When an ordered monolayer of the phosphonic acid C2H7O3P (R-PO(OH)2 → RPO3H* + ½ H2, R = ethyl) on bare Al(111) (4.84 molecules per nm², 1 per cell) is calculated with optB88-vdW on rev-vdW-DF2 geometries (remark: not checked against measurements; noisy by about 0.05 eV), the work function of the unfunctionalized surface is 4.26 eV. We ran HSE06-D3(BJ)//r2SCAN+rVV10 on the etch step (*N)SiF3 + CH3F(g) → *N(CH3) + SiF4(g) (CH3F breaking the last Si-N back bond; once the site has reacted with 2 HF) on amorphous Si3N4 with 4.3 F and 4.3 NH per nm² (at the Si that starts bonded to F at 1.57, F at 1.58, F at 1.58 and N at 1.67 Å, whose 1.67 Å bond breaks, 1.16 nm² cell) (remark: not checked against measurements; one patch of a glass that a learned potential made; one site of one small amorphous model; the surface is metastable, as it has a lower form) and found that its pre-reaction adsorption energy (negative = favorable) is -0.38 eV. When an O atom (bonded to 3 In and 1 Zn; 3.81 Å from the defect) at interstitial H (charge -1; as a hydroxyl; nearest metals Zn at 2.5 Å, Zn at 2.6 Å, Zn at 2.6 Å, In at 2.7 Å and In at 2.8 Å) in amorphous In-Zn-O with In:Zn = 2:1 is calculated with HSE06 on r2SCAN geometries (remark: such values missed their lab check; a learned potential made the glass; it may ionize in a larger cell; metals trap two of the electrons, and in HSE06 such forms are almost never as stable as charge +1), the ¹⁷O NMR quadrupolar coupling parameter C_Q is -1.90 MHz. When N$_2$H$_4$* decomposition to 2 NH$_2$* on the (211) surface of rhodium already carrying 1.7 cyclopentadienyl (Cp) groups per square nanometer (1.78 nm² of surface per periodic cell) is calculated with RPBE//rev-vdW-DF2 (remark: the search may have missed a lower arrangement of the layer), the E$_{TS}$ − E$_{IS}$, with the adsorbed reactant as initial state is 0.26 eV and the reverse barrier height, E$_b$,rev, from products at infinite separation on the surface is 2.54 eV. We ran r²SCAN on N-substituted o-HfO$_2$ (Pca2₁, polar) with N on 3.12% of anion sites and compensating vacancies on 1.56% of O sites ((111) film at 0% biaxial strain (Hf$_{32}$O$_{61}$N$_2$ cell), homogeneous reversal with exchange of polar and spacer layer roles) (remark: the same calculation in r2SCAN+rVV10 missed its lab check; another path to the same state is lower; real films switch at far lower fields) and found that its E$_c$,int from the path's maximum slope, forward direction is 14.9 MV/cm and its E$_c$,int from the path's maximum slope, backward direction is 13.4 MV/cm. We ran DD-PBE0 on HSE06 geometries on a B–Be defect pair (B$_{Si}$–Be$_{Si}$) in 4H-carborundum (4H polytype, charge 0, spin 1/2, on the hexagonal site of Si and the hexagonal site of Si, about C1 symmetry, nucleus: Si with 4 C at 1.86 to 1.90 Å, 1.86 Å from the atom with the most spin) (remark: the cell is far too small for this state) and found that its site spin magnetisation (Voronoi-cell integration) is 0.000 electrons. When an In atom (with a share of the trapped electrons; neighbours O at 2.17, 2.20, 2.22, 2.24 and 2.32 Å; nearest metal In at 2.78 Å; 3.2 Å from the defect) at interstitial H (charge -1; as a hydroxyl; nearest metals In at 2.4 Å, Ga at 2.5 Å, In at 2.8 Å, In at 2.8 Å and In at 3.2 Å) in In-Ga-Zn oxide (amorphous, 2:1:1 metal atomic ratio) is calculated with r²SCAN (remark: a learned potential made the glass; it may ionize in a larger cell; metals trap two of the electrons, and in HSE06 such forms are almost never as stable as charge +1; includes a lasting rearrangement of the glass), the gain ΔN$_s$ in sphere-integrated s-state occupation, referenced to the same atom in the defect-free system is 0.10. We ran ωB97X-D3(BJ) on the transition state for the gas-phase ligand-exchange reaction RuF5 + SiH(CH3)3 → RuHF4 + SiF(CH3)3 (quartet path) and found that its r(Si–F) for the bond being formed is 2.12 Å and its Mayer bond order (MBO) of the Si–F bond being formed is 0.33.